O interstitial near the amorphous HfO$_2$/amorphous SiO$_2$ interface (5.0 Å into the amorphous SiO2 from interface 1, bonded to 1 O + 1 Si at charge 0, bonded to 2 Si at charge -2) was studied in r2SCAN (remark: one site in one model; the same calculation in HSE06 missed its lab check), where its ε(0/-2) − E$_{VBM}$, a-HfO$_2$ equals 2.64 eV.